When CoPdNi4B2 (space group Pm, No. 6) is calculated with DFT (PBEsol), the total magnetic moment per atom is 0.16 μB/atom.
We ran DFT (r2SCAN) on a Rb4NiO4(010) slab (space group C2/m, No. 12) (6.3 Å thick film) and found that its avg. NN distance rNN is 2.136 Å, its film thickness (nucleus to nucleus) is 5.610 Å and its min. internuclear distance is 1.772 Å.
We ran DFT (PBEsol) on neutral Ge on the Sn site in SnSi3C2Ge2 (space group Fmm2, No. 42) (32-atom simulation cell, with respect to the elemental phases) and found that its formation energy is 0.06 eV.
We ran RPA@r2SCAN on MoW3 (space group Fm-3m, No. 225) and found that its mixing energy relative to Mo and W in the Im-3m structure is 13.35 meV per atom.
We ran HSE12 on the (100) surface of wurtzite-derived Mg2SbN3 (space group Cmc21) (15.4 Å film) and found that its electron affinity is 2.68 eV.
When a MnP-type RhAs(100) slab (5.6 Å thick film) is calculated with DFT (r2SCAN), the surface energy γ is 1.61 J m-2.
When a substitutional Co impurity at the Ir site in Hf2MnIr (space group P4/mmm, No. 123) (1/8 substitution) is calculated with r2SCAN+rVV10, the substitution energy E_sub is 1.21 eV.
We ran r2SCAN+rVV10 on a substitutional Mn impurity at the Ru site in Ta2CrRu (space group Fm-3m, No. 225) (1/8 substitution) and found that its substitution energy E_sub is 0.68 eV.
We ran DFT (r2SCAN) on neutral W on the Ir site in Nb6WIr (space group Amm2, No. 38) (32-atom simulation cell, with respect to the elemental phases) (remark: doubtful) and found that its formation energy is 1.67 eV.
When a half-Heusler TiRhSb(110) slab (10.7 Å thick film) is calculated with hybrid DFT (HSE06), the calculated minimum direct band gap is 0.641 eV.
We ran DFT (PBEsol) on SrCa8Pd6 (space group R-3, No. 148) and found that its bulk modulus K is 44 GPa.
When a neutral Zn vacancy in Mg10Zn3Ga3 (space group P-62m) (32-atom cell, from the pure elements) is calculated with DFT (r2SCAN), the formation energy is 0.50 eV.
When HfZrN2 (space group Pmmn, No. 59) is calculated with DFT (r2SCAN), the average DOS within approximately ±0.4 eV of the Fermi level is 0.242 states/eV per atom.
When a PdCu2(001) slab (space group I4/mmm, No. 139) (4.5 Å thick film) is calculated with vdW-DF-cx, the calculated energy band gap is 0.00 eV.
When Y3LuNi16Cd4 (space group P-43m, No. 215) is calculated with DFT (r2SCAN), the calculated energy band gap is 0.00 eV.
When the (100) surface of Ca2Ti2SnO8 (space group C2/m) (10.4 Å film) is calculated with hybrid DFT (HSE06), the avg. NN distance rNN is 1.997 Å, the film thickness (nucleus to nucleus) is 9.143 Å and the min. internuclear distance is 1.904 Å.
When Ga5NP3As (space group R3m) is calculated with PET-OMAD-S+D3(BJ) (machine-learned potential), the atomic volume is 18.3 Å^3/atom.
We ran DFT (PBEsol) on KMnSbI6 (space group P312, No. 149) and found that its bulk modulus K is 11 GPa.
We ran DFT (PBEsol) on V3Ru2Ga2 (space group R-3m, No. 166) and found that its lowest zone-center optical phonon frequency (negative if imaginary) is 145.8 cm-1.
When the (11-20) surface of ZnMoN2 (space group P63mc) (5.8 Å film) is calculated with SG4, the electron work function is 3.69 eV.
We ran hybrid DFT (HSE06) on a Mg2CdN2(110) slab (space group I4/mmm, No. 139) (8.8 Å thick film) and found that its electron affinity is 3.32 eV.
We ran MS0 on an atomically thin sheet of MgPt3O8 (space group R-3m, No. 166) (1 ML) and found that its electron work function is 7.49 eV.
We ran r2SCAN+SOC on a WRu3(100) slab (space group I4/mmm, No. 139) (7.6 Å thick film) and found that its electron work function is 4.66 eV.
When La2TaNbO8 (space group P2) is calculated with GW (G0W0 from r2SCAN), the calculated widest band gap in the vicinity of the Fermi level is 5.310 eV and the calculated energy gap between occupied and unoccupied states is 5.310 eV.
When an Y2CuTe(010) slab (space group Cmcm, No. 63) (11.2 Å thick film) is calculated with hybrid DFT (HSE06), the calculated energy band gap is 0.00 eV.
We ran OFR2 on IrRh2Ni2Al5 (space group R3m, No. 160) (remark: doubtful: it includes the strain energy of another functional's geometry) and found that its E_form is -0.87 eV atom⁻¹.
When a neutral vacancy on the Ca sublattice in CaPt3B (space group Pm, No. 6) (simulation box of 30 atoms) is calculated with HSE03, the average DOS within approximately ±0.4 eV of the Fermi level is 0.307 states/eV per atom.
We ran MACE-MPA-0 (machine-learned potential) on a neutral Hg vacancy in Tl2HgSiTe4 (space group I-42m) (32-atom cell, from the pure elements) and found that its formation energy is 0.99 eV.
We ran rev-vdW-DF2 on a neutral vacancy on the La sublattice in La2PtPd5 (space group Pbam, No. 55) (simulation box of 32 atoms) and found that its average DOS within approximately ±0.4 eV of the Fermi level is 0.650 states/eV per atom.
We ran r2SCAN+SOC on the (101) surface of RbIF (space group I4/mmm) (8.1 Å film) and found that its electron affinity is 2.64 eV.
We ran vdW-DF2 on a MgScNi(101) slab (space group P4/mmm, No. 123) (9.1 Å thick film) and found that its electron work function is 3.84 eV.
When a neutral vacancy on the Mg sublattice (next to 12 Mg) in Mg7Sc (space group I4/mmm, No. 139) (supercell size: 72 atoms, chemical potential limit: Mg-rich) is calculated with hybrid DFT (HSE06) (remark: doubtful: it includes the strain energy of another functional's geometry), the formation energy is 0.97 eV.